First-principles data

RPBE//rev-vdW-DF2 predicts that the reaction CH3NHC* → CH2NHC* + H* on Co/Si-terminated CoSi2(110) (remark: not checked against measurements) has a reaction energy relative to isolated adsorbed species, without coadsorbate interactions of 0.57 eV.
rev-vdW-DF2 on r2SCAN+rVV10 geometries gives the reaction Si-C + CH3OH → Si-OCH3 + H-C of one molecule with one Si-C bond in a-SiC:H with 42 at.% H (modeled as Si40C44H60) (lowest among the bonds of this kind examined) (remark: the same calculation in r2SCAN+rVV10 missed its lab check on reaction energies; the glass is a bond-switching model) an energy change on reaction, starting from the free gas and the gas-free glass (negative when favoured) of -1.51 eV.
r2SCAN+rVV10//rev-vdW-DF2 gives Ni(NO)* dissociation to Ni* + NO* over Al-terminated Ni2Al3(10-11) (remark: this method puts whole depositions too far uphill; a ligand is bound by another atom than usual) a reaction energy relative to isolated adsorbed species, without coadsorbate interactions of -1.08 eV.
r2SCAN on r2SCAN+rVV10 geometries gives the reaction Ta-O + HCl → Ta-Cl + H-O of one molecule with one Ta-O bond in a-Ta2O5 (lowest among the bonds of this kind examined) (remark: the same calculation in r2SCAN+rVV10 missed its lab check on reaction energies; a learned potential made the glass; the search is unsure in glasses with a metal; the attacked bond doesn't fully break) an energy change on reaction, starting from the free gas and the gas-free glass (negative when favoured) of -0.72 eV.
PBE0-D3(BJ) on r2SCAN+rVV10 geometries gives the reaction Sn-O + H2O → Sn-OH + H-O of one molecule with one Sn-O bond in a-SnO2 (at a typical 2.22 Å bond making Sn–O–Sn angles of 113° and 139°, target Sn bonded to 7 O, leaving O to 3 Sn) (remark: the same calculation in r2SCAN+rVV10 missed its lab check on reaction energies; a learned potential made the glass; other bonds change too; the search is unsure in glasses with a metal; the attacked bond doesn't fully break) an energy change on reaction, starting from the free gas and the gas-free glass (negative when favoured) of 0.90 eV.
r2SCAN+rVV10//rev-vdW-DF2 gives the dissociation of adsorbed MoOI3 into adsorbed MoOI2 and I on Mo/Si-terminated tetragonal MoSi2(110) (remark: this method puts whole depositions too far uphill) a reaction energy relative to isolated adsorbed species, without coadsorbate interactions of 0.08 eV.
RPBE//r2SCAN+rVV10 gives the reaction AlCl3(g) → AlCl2* + Cl* (dissociative adsorption) at the two atoms of one dimer (bare Si and bare Si) on 3C-SiC(001)-2×1, otherwise covered with H (1.52 nm² surface cell) (remark: not checked against measurements) a product energy referenced to the separated reactants of -1.74 eV.
RPBE//r2SCAN+rVV10 predicts that the reaction O-Ta(NMe2)4* + NH2 → O-Ta(NMe2)3(NMeCH2)* + NH3 (hydrogen abstraction by a radical; following O-H* + Ta(NMe2)5 → O-Ta(NMe2)4* + HNMe2; the grafted Ta is bonded to one O of the surface) on α-cristobalite SiO2(101) with 4.9 single silanols per nm² (1.63 nm² cell) (remark: not checked against measurements) has an E(separated products) − E(separated reactants) of -1.05 eV, a reaction energy ΔEr before product desorption, referenced to the separated reactants of -1.00 eV and a desorption energy of the gas-phase product of -0.05 eV.
optB88-vdW//rev-vdW-DF2 predicts that the surface reaction SiClF2_ads → SiClF_ads + F_ads on Ti5Si3(0001), Si/Ti termination (remark: not checked against measurements; the program warned about an electronic state) has a reaction energy relative to isolated adsorbed species, without coadsorbate interactions of -1.05 eV.
rev-vdW-DF2//r2SCAN+rVV10 predicts that the etch step *NH + HCl(g) → Cl (held as an anion, near the surface but with no covalent bond to it) + *NH-H (HCl splitting its H-Cl bond) on AlN(10-10), with one NH2 on each top Al and one H on each top N (0.93 nm² cell) (remark: not checked against measurements; other bonds change too) has a relative energy of the product (separated reactants = 0) of -1.43 eV.
rev-vdW-DF2//r2SCAN+rVV10 predicts that the etch step *InF3 + *O + HF(g) + HF(g) → *InF3-F + *O-H + HF(g) (HF splitting its H-F bond over InF3 and O, with a second HF as the proton's relay) on fluorinated bixbyite-phase In2O3(111), surface F density 10.1 nm⁻² (at a site with one In that starts bonded to O at 2.09, O at 2.17, O at 2.29, F at 2.11, F at 2.16 and F at 2.24 Å, 1.78 nm² cell) (remark: not checked against measurements; a surface atom is also pulled from its site; the surface has many forms, and lower ones may exist) has an E(separated products) − E(separated reactants) of -0.14 eV, a reaction energy before product desorption (relative to isolated reactants) of -0.59 eV and a desorption energy of the gas-phase product of 0.45 eV.
optB88-vdW//rev-vdW-DF2 predicts that NHN(ads) → NH(ads) + N(ads) on the Pt(111) surface (remark: not checked against measurements) has a reaction energy relative to isolated adsorbed species, without coadsorbate interactions of -0.59 eV.
RPBE//r2SCAN+rVV10 gives the etch step (*Si)2(*SiF)SiF + F2(g) → (*Si)2SiF2 + *SiF2 (F2 breaking the Si-Si dimer bond; doped with As; As in place of a subsurface Si, two bonds from the site) on Si(100)(2×1) with two F atoms per dimer (one on each Si) (1.18 nm² surface cell) (remark: not checked against measurements; a state is metallic, and so sensitive to the k-mesh; for very heavy doping, and the dopant's effect is uncertain by about 0.1 eV) a relative energy of the product (separated reactants = 0) of -7.14 eV.
optB88-vdW//rev-vdW-DF2 predicts that CH3Cl(ads) → CH3(ads) + Cl(ads) on Si-terminated Mo5Si3(110) (remark: not checked against measurements) has a reaction energy relative to isolated adsorbed species, without coadsorbate interactions of -1.93 eV.
HSE06-D3(BJ)//r2SCAN+rVV10 gives the etch step (*Ge)(*GeH)(*Si)SiH + F2(g) → (*Ge)(*GeH)SiHF + *SiF (F2 breaking the Si-Si back bond) on H-terminated Si0.5Ge0.5(100)-(2×1) with one H per dimer atom (Si site with initial bond lengths Si–H 1.49 Å, Si–Si 2.36 Å, Si–Ge 2.40 and 2.45 Å, cleavage of the 2.36 Å bond, 1.22 nm² surface cell) (remark: not checked against measurements; one random arrangement of the alloy) a relative energy of the product (separated reactants = 0) of -6.83 eV.
r2SCAN+rVV10 predicts that the reaction GeH3* + H* → GeH2* + H2(g) (elimination from an adsorbed fragment; the group's H leaves with the other site's H) at two bonded surface atoms (Ge-GeH3 and Ge-H) on otherwise H-covered Ge(110) (1.36 nm² cell) (remark: not checked against measurements; other bonds change too) has a net reaction energy to the desorbed, separated products of 1.55 eV, an E_rxn, adsorbed final state, no desorption of 1.49 eV and a desorption energy of the gaseous product of 0.06 eV.